{"formula": "SrIn2Bi2", "sg": "Cmcm", "xc": "r2SCAN+rVV10", "Re(ε) at 633 nm": 0.19, "ε_2 at 633 nm": 24}
{"formula": "Mg3PdAu2Ga3", "sg": "P-62m", "xc": "r²SCAN", "Re(ε) at 633 nm": -14, "ε_2 at 633 nm": 16}
{"formula": "LaPd6Al12", "sg": "R-3m", "xc": "r²SCAN", "Re(ε) at 633 nm": 3.1, "ε_2 at 633 nm": 28}
{"formula": "GdFe2B2", "sg": "I4/mmm", "xc": "r²SCAN", "Re(ε) at 633 nm": 1.3, "ε_2 at 633 nm": 16}